Compound & Space group & System & Method & Specific surface energy [J/m^2] \\
\hline
tetragonal ordered In$_{0.2}$Al$_{0.8}$N(100) slab & No. 82 & film 7.1 angstroms in thickness & PET-OMat-S (machine-learned potential) & 3.14 \\
tetragonal CsAgCdTe$_{2}$(100) slab & No. 119 & film 9.1 angstroms in thickness & r²SCAN & 0.29 \\